Computed values

Q: What does TPSS give for wurtzite CuCl in P63mc (+1% biaxial strain in the (0001) plane)?
A: The calculated band gap Eg is 0.73 eV.
Measurements on unstrained CuCl (sphalerite, F-43m) find a band gap of 3.4 eV (4.2 K, direct).